First-principles data

Formula  Symmetry  Method  Result
In<sub>2</sub>TeSe<sub>4</sub>  C2/m  r²SCAN+rVV10  density 5.57 g/cm³; energy above competing phases 16 meV/atom; cohesive energy 3.13 eV/atom
BaPt<sub>6</sub>P<sub>2</sub>  Pa-3  r²SCAN  density 14.38 g/cm³; energy above competing phases -30 meV/atom; cohesive energy 5.48 eV/atom; states at Fermi level 0.39 per eV per atom
ordered MgTe<sub>0.75</sub>S<sub>0.25</sub>  P-4m2  r²SCAN+rVV10  density 3.51 g/cm³; energy above competing phases 46 meV/atom; cohesive energy 3.38 eV/atom
dipotassium ditelluride  P6<sub>3</sub>/mmc  r²SCAN  density 3.29 g/cm³; energy above competing phases -13 meV/atom; cohesive energy 2.58 eV/atom
Cs<sub>2</sub>TaCl<sub>4</sub>F<sub>2</sub>  C2/m  r²SCAN+rVV10  density 4.08 g/cm³; energy above competing phases 18 meV/atom; cohesive energy 4.37 eV/atom
Ba<sub>5</sub>Ga<sub>6</sub>O<sub>14</sub>  Cmc2<sub>1</sub>  r²SCAN+rVV10  density 5.53 g/cm³; energy above competing phases 36 meV/atom; cohesive energy 5.32 eV/atom
La2ZnPdO6  P21/c  r²SCAN  density 7.27 g/cm³; energy above competing phases -58 meV/atom; cohesive energy 5.47 eV/atom
KNaPtTe<sub>2</sub>  Cmc2<sub>1</sub>  r²SCAN+rVV10  density 5.78 g/cm³; energy above competing phases 19 meV/atom; cohesive energy 3.49 eV/atom